Calculated properties

crystal  space group  case  theory  quadrupole coupling constant of ⁶⁷Zn [MHz]  ηQ  N↑ − N↓ in the atom's Voronoi cell [electrons]  s-orbital spin population in the atom's PAW sphere [electrons]  net p-electron spin within the atom's projector augmented-wave sphere [electrons]  d contribution to the site's PAW-sphere spin magnetisation [electrons]
InGaZnO4  P2/m, monoclinic  substitutional Fe impurity at the Ga site (FeGa), Ga and Zn ordered in rows, charge 0, spin 5/2, about Cs symmetry, nucleus: Zn with 4 O at 1.97 to 2.00 Å, 3.32 Å from the atom with the most spin, mean of 2 alike  HSE06  -5.01  0.45  0.007  0.001  0.002  0.004